Simulation summary

The neutral Te_Se defect (next to 3 Zr) in TiZrSe2Te2 (P3m1, trigonal) (24-atom cell, chemical potentials of the pure elements) was studied in DFT (LDA) (remark: doubtful: it includes the strain energy of another functional's geometry), where its defect formation energy equals 0.76 eV. WHfN (P3m1, trigonal) was studied in MS1 (remark: doubtful: it includes the strain energy of another functional's geometry), where its formation energy equals -0.59 eV/atom. Within DFT-r2SCAN, Si substituting for As in Ba2Ag2AsSb (P-6m2) (1 in 4) is found to have a substitutional energy of 1.80 eV. Within DFT-HSE06, the (11-20) surface of Be2HgZnTe4 (P3m1) (6.3 Å film) is found to have a mean nearest-neighbour distance of 2.495 angstrom, a slab thickness between the outermost nuclei of 5.120 angstrom and a shortest interatomic contact of 2.358 angstrom. Within DFT-HSE06, a neutral S vacancy (next to 3 Ge) in SnGe6S3Te4 (Cm) (28-atom cell) is found to have a calculated largest gap near EF of 0.476 eV and a calculated energy gap between occupied and unoccupied states of 0.476 eV. Within DFT-HSE06, the neutral Te_Cr defect in Cr2MnTeO8 (Cmmm, orthorhombic) (24-atom cell, chemical potentials of the pure elements) (remark: not the ground state; doubtful: it includes the strain energy of another functional's geometry) is found to have a defect formation energy of 5.99 eV. The Re_Mn defect in FeMnSi2 (Fm-3m, cubic) (1/8 substitution) was studied in DFT-PBEsol, where its DOS within ~0.4 eV of EF equals 0.725 states/eV per atom. Al substituting for Pt (site 1 of 2) in RuRh7Pt4 (P-3m1) (25% Al) was studied in TPSS, where its DOS within ~0.4 eV of EF equals 1.230 states/eV per atom. CsCu2Cl2I (P21/m) was studied in DFT-HSE06, where its calculated largest gap near EF equals 3.530 eV and its calculated energy gap between occupied and unoccupied states equals 3.530 eV. A (110) slab of Al3Sc2La (thickness: approx. 12 Å, indexing: ordered cell, substitution: Zn for outermost Al) was studied in DFT-HSE06, where its workfunction equals 3.41 eV. The (10-10) surface of Co2Ga2Ge (P-3m1) (6.8 Å film) was studied in PBEsol+DMFT, where its calculated energy gap equals 0.00 eV. The Al_Si defect in PdTiSi (Pnma, orthorhombic) (1/8 substitution) was studied in AM05 (remark: doubtful: it includes the strain energy of another functional's geometry), where its substitutional energy equals 1.19 eV. Ni2Ta3Ru3 (P4mm, tetragonal) was studied in r2SCAN+rVV10, where its DOS within ~0.4 eV of EF equals 1.007 states/eV per atom. Within MS-B86bl, the Sr_K defect in AuKBr6 (P-1, triclinic) (1/4 substitution) is found to have a calculated largest gap near EF of 1.510 eV and a calculated energy gap between occupied and unoccupied states of 0.000 eV. Ba2ZnSb2 (Cmc21) was studied in vdW-DF-cx (remark: doubtful: it includes the strain energy of another functional's geometry), where its formation energy equals -0.90 eV/atom. Within DFT-r2SCAN, the neutral La_Au defect (4-fold site) in Zn4Au3RhLa2 (P-4m2, tetragonal) (30-atom cell, chemical potentials of the pure elements) is found to have a defect formation energy of 1.36 eV. Within DFT-PBEsol, Na5CuN2 (I4/mmm) is found to have a DOS within ~0.4 eV of EF of 0.476 states/eV per atom. Within SevenNet-0 (machine-learned potential), SrPO3F (P21/c) is found to have an incompressibility of 48 GPa. Ti substituting for Al (next to 8 Al and 3 Mn) in gamma2-Mn5Al8 (R3m) (1 in 16) was studied in DFT-r2SCAN (remark: doubtful: the cells may be in different spin or electronic states, so their differences needn't come from the stated change), where its substitutional energy equals -0.79 eV. IrYb (Pm-3m, cubic) was studied in PET-OMat-S (machine-learned potential), where its formation energy equals -0.92 eV/atom. Within DFT-r2SCAN, a sheet of VPt3S2Se6 is found to have a lattice parameter a of 3.614 angstrom, a cell length b of 12.25 angstrom and a thickness t measured between outermost atomic centres of 3.161 angstrom. AuIr2Y3Mg3 (P-62m, hexagonal) was studied in r2SCAN+SOC, where its DOS within ~0.2 eV of EF equals 0.578 states/eV per atom. The (110) surface of ZrTiPd2 (P4/mmm) (8.7 Å film) was studied in DFT-HSE06 (remark: doubtful: it includes the strain energy of another functional's geometry), where its surface formation energy equals 1.60 J m⁻². ZnHg2Cd5S8 (Cm, monoclinic) was studied in DFT-r2SCAN, where its lattice parameter a equals 15.25 angstrom, its cell length b equals 4.117 angstrom and its unit-cell edge length c equals 14.29 angstrom. Within DFT-PBEsol, the neutral Mn_i defect in MnCuBaSe3 (Cmcm, orthorhombic) (36 atoms/cell) is found to have a largest displacement magnitude among host-lattice atoms of 3.557 angstrom. The Bi_Si defect (site 1 of 3) in Ni2PtSi3 (R3m, rhombohedral) (1/12 substitution) was studied in optB88-vdW, where its DOS within ~0.4 eV of EF equals 0.404 states/eV per atom. Within DFT-HSE06, S substituting for Cl in KClF6 (R-3) (1 in 4) (remark: doubtful: the cell's symmetry or starting geometry may have kept it from a lower structure) is found to have a calculated largest gap near EF of 3.402 eV and a calculated energy gap between occupied and unoccupied states of 0.000 eV. TaCs2I6 (Fm-3m, cubic) was studied in DFT-r2SCAN, where its lattice parameter a equals 11.65 angstrom, its ρ_calc equals 5.070 g/cc, its mean nearest-neighbour distance equals 3.091 angstrom and its shortest interatomic contact equals 2.796 angstrom. Within PET-OMAD-S (machine-learned potential), Mg6SiCTe2 (Fm-3m, cubic) is found to have an incompressibility of 58 GPa. Within optB88-vdW, the Na_Al defect in zinc-blende aluminum nitride (1/27 substitution) (remark: doubtful: it includes the strain energy of another functional's geometry) is found to have a substitutional energy of 6.96 eV. Pb substituting for Sn (next to 3 S and 3 Se) in NbSn4S8Se2 (P-3m1) (1 in 16) was studied in r2SCAN+rVV10, where its substitutional energy equals 1.30 eV. Within PET-MAD-S 1.6 (machine-learned potential), AlIn2AsSb2 (I-4m2, tetragonal) is found to have an atomic volume of 30.9 Å³ per atom.